{"compound": "Pt3Te2", "space_group": "I4/mmm", "method": "PBE+D3(BJ)", "C33 [GPa]": 79.62, "C44 [GPa]": 3.53}
{"compound": "CuNiSe₂S₂", "space_group": "P2/m, No. 10", "system": "(110) surface plane, film 11.6 angstroms in thickness", "method": "DFT (PBEsol)", "N(E) within ~0.2 eV of EF [states/eV per atom]": 0.591}
{"compound": "HfTi₂CN₂", "space_group": "Imm2, No. 44", "system": "(010) surface plane, film 8.7 angstroms in thickness", "method": "DFT (PBEsol)", "mean nearest-neighbour (NN) spacing [Å]": 2.076, "film thickness (nucleus to nucleus) [Å]": 6.613, "minimum interatomic distance [Å]": 1.988}
{"compound": "SnBa", "space_group": "Cmcm, No. 63", "method": "DFT (PBEsol)", "N(E) within ~0.2 eV of EF [states/eV per atom]": 0.414}
{"compound": "AlMg₃Si₈", "space_group": "R3̄m, No. 166", "method": "WC", "remark": "doubtful", "N(E) within ~0.4 eV of EF [states/eV per atom]": 0.236}
{"compound": "FeB-type HfSi", "system": "(010) surface plane, film 5.7 angstroms in thickness", "method": "DFT (PBE)", "mean nearest-neighbour (NN) spacing [Å]": 2.545, "film thickness (nucleus to nucleus) [Å]": 4.018, "minimum interatomic distance [Å]": 2.433}
{"compound": "Mg₄LiB₃N₆", "space_group": "Im3̄m, No. 229", "method": "DFT (PBEsol)", "bulk modulus K [GPa]": 108}
{"compound": "GeSi₂N₄", "space_group": "P2₁/m, No. 11", "method": "SCAN", "computed lowest direct band-gap energy E_dir [eV]": 4.253}
{"compound": "PtSSe", "space_group": "P3m1, No. 156", "system": "bismuth dopant on a selenium site (site 2 of 5), 20% Bi doping", "method": "DFT (PBEsol)", "N(E) within ~0.4 eV of EF [states/eV per atom]": 0.266}
{"compound": "α-Y", "system": "(101̄0) surface plane, film 12.5 angstroms in thickness", "method": "DFT (r2SCAN)", "surface formation energy [J/m²]": 1.02}
{"compound": "LuOs2Si2", "space_group": "I4/mmm", "system": "(100) surface, 4.1 Å film", "method": "DFT (PBE)", "remark": "doubtful: it includes the strain energy of another functional's geometry", "surface formation energy [J/m²]": 2.34}
{"compound": "TaNbC", "space_group": "P3m1", "method": "PET-OMAD-S (machine-learned potential)", "shear modulus (VRH average) [GPa]": 89.12, "Hill-averaged Young's modulus [GPa]": 234.2, "C11 [GPa]": 384.7, "C12 [GPa]": 109.5, "C13 [GPa]": 132.0, "C33 [GPa]": 372.9}